| Compound | System | Theory | Remark | Result |
|---|---|---|---|---|
| zinc-blende BP | Bi dopant on a B site | HSE06 | - | emission width at 300 K (electron capture at charge +2) 0.20 eV |
| Sc-substituted rutile TiO2 (8-f.u. supercell, 2 Sc_Ti, 1 oxygen vacancy) | lowest arrangement found, (110) film clamped to the lattice of IrO2, space group Imm2 | PBEsol | not checked against measurements; for one orientation of the dopants; the film keeps a shear from its dopants' order | strain imposed on the film's plane through the basal lattice constant (positive if tensile) -3.75 %; strain imposed on the film's plane through lattice constant c (positive if tensile) 3.66 % |